BaTb2PdO5 (P4/mbm) by r2SCAN -> bulk modulus divided by modulus of rigidity 2.11, longitudinal elastic wave velocity (v_l) 5.34 km/s, transverse sound velocity 2.88 km/s, v_m 3.21 km/s, θ_D 397 K, theoretical minimum κ_L 1.1 W/m·K
Cs2N2F (C2/m) by r²SCAN+rVV10 -> bulk modulus divided by modulus of rigidity 2.19, longitudinal elastic wave velocity (v_l) 2.93 km/s, transverse sound velocity 1.56 km/s, v_m 1.75 km/s, θ_D 178 K, theoretical minimum κ_L 0.39 W/m·K
tetragonal Ti₄CuZn₅ (P4/mmm) by r2SCAN (remark: metallic, and in good metals electrons carry most of the heat) -> bulk modulus divided by modulus of rigidity 1.73, longitudinal elastic wave velocity (v_l) 5.65 km/s, transverse sound velocity 3.23 km/s, v_m 3.59 km/s, θ_D 435 K, theoretical minimum κ_L 1.1 W/m·K
Ta5Mo3 (P2/m) by r2SCAN (remark: metallic, and in good metals electrons carry most of the heat) -> bulk modulus divided by modulus of rigidity 3.09, longitudinal elastic wave velocity (v_l) 4.73 km/s, transverse sound velocity 2.25 km/s, v_m 2.53 km/s, θ_D 293 K, theoretical minimum κ_L 0.78 W/m·K